At the rev-vdW-DF2 level, the reaction CCHCH(C)O* → CCHCHO* + C* on Ru(0001) shows a d<sub>TS</sub>(C–C) of the breaking bond of 2.03 Å, a rigid-slab imaginary frequency at the first-order saddle point, given as a positive number of 309 1/cm, a q<sub>Bader</sub>(ads) at the TS of -1.40 e and an E<sub>ZPE</sub>(TS) − E<sub>ZPE</sub>(IS) of -0.08 eV.
At the rev-vdW-DF2 level, the reaction chain-C6* → 2 CCC* on Si-terminated C54-TiSi2(111) (chain-C6: a chain of bare carbon atoms) (remark: the surface itself rearranges; a much lower path may exist) shows a d<sub>TS</sub>(C–C) of the breaking bond of 1.94 Å, a rigid-slab imaginary frequency at the first-order saddle point, given as a positive number of 297 1/cm, a q<sub>Bader</sub>(ads) at the TS of -5.59 e and an E<sub>ZPE</sub>(TS) − E<sub>ZPE</sub>(IS) of -0.10 eV.
At the rev-vdW-DF2 level, C<sub>2</sub>H<sub>6</sub>(a) → 2 CH<sub>3</sub>(a) over Cu(111) shows a d<sub>TS</sub>(C–C) of the breaking bond of 2.20 Å, a rigid-slab imaginary frequency at the first-order saddle point, given as a positive number of 473 1/cm, a q<sub>Bader</sub>(ads) at the TS of -0.10 e and an E<sub>ZPE</sub>(TS) − E<sub>ZPE</sub>(IS) of -0.12 eV.
At the rev-vdW-DF2 level, the reaction CH2C(C)CH* → CH2CC* + CH* on Si-terminated tetragonal MoSi2(112) (remark: the surface itself rearranges) shows a d<sub>TS</sub>(C–C) of the breaking bond of 2.44 Å, a rigid-slab imaginary frequency at the first-order saddle point, given as a positive number of 366 1/cm, a q<sub>Bader</sub>(ads) at the TS of -3.72 e and an E<sub>ZPE</sub>(TS) − E<sub>ZPE</sub>(IS) of -0.13 eV.